Computed values

r2SCAN run on Ba2 In1 Pd2(011) (Immm, #71) finished: vacuum work function = 2.18 eV
r2SCAN run on Ba1 Ni1 Sn2(010) (Cmcm, #63), no spin finished: vacuum work function = 3.50 eV
r²SCAN+rVV10 run on ThRu (Cmcm), (010) surface finished: vacuum work function = 3.21 eV
r²SCAN+rVV10 run on MoSi2-type Zr2Pd (I4/mmm), (103) surface finished: vacuum work function = 3.95 eV
PBE run on Ni3 S4 V1(110) (P-43m, #215), no spin finished: vacuum work function = 5.34 eV
r2SCAN run on Rh1 Sc1 Si1(001) (Pnma, #62) finished: vacuum work function = 2.95 eV
PBE run on As4 Hg3 In3 Se2(001) (P-4m2, #115) finished: vacuum work function = 5.44 eV
r²SCAN+rVV10 run on AcRh (Pm-3m), (110) surface finished: vacuum work function = 2.76 eV
r²SCAN+rVV10 run on Pd2B (Pnnm), (101) surface finished: vacuum work function = 5.17 eV
PBE run on Heusler Ni2ZrAl(110), no spin finished: vacuum work function = 3.85 eV
r2SCAN run on Ga2 Zr1(001) (I4/mmm, #139) finished: vacuum work function = 4.00 eV
r²SCAN+rVV10 run on Ca3 H2 La8 N9(601) (C2/m, #12) finished: vacuum work function = 2.08 eV
r²SCAN+rVV10 run on La2 Sb1(001) (I4/mmm, #139) finished: vacuum work function = 2.41 eV
PBE run on Pa3Te (Pm-3m), (110) surface finished: vacuum work function = 3.32 eV
r²SCAN+rVV10 run on O1 Se2 W1(001) (Cmme, #67) finished: vacuum work function = 5.65 eV
PBE run on Au1 Hf1(001) (P4/nmm, #129) finished: vacuum work function = 4.66 eV
r2SCAN run on Pd5 Sr1(20-21) (P6/mmm, #191) finished: vacuum work function = 3.98 eV
r2SCAN run on BaCuSi (P63/mmc), (10-12) surface finished: vacuum work function = 2.92 eV
r2SCAN run on Ge1 Te1 Th1(001) (P4/nmm, #129) finished: vacuum work function = 4.67 eV
r²SCAN+rVV10 run on Ce2 Mo1 N3(103) (Immm, #71) finished: vacuum work function = 3.33 eV
r2SCAN run on L12 La3In (Pm-3m), (110) surface finished: vacuum work function = 2.78 eV
r²SCAN+rVV10 run on Au3 In2(10-11) (P-3m1, #164) finished: vacuum work function = 4.43 eV
PBE run on Ir1 Ti2(103) (I4/mmm, #139) finished: vacuum work function = 4.41 eV
r2SCAN run on Ga4 Ir5 Sn2(001) (P4/mmm, #123) finished: vacuum work function = 4.68 eV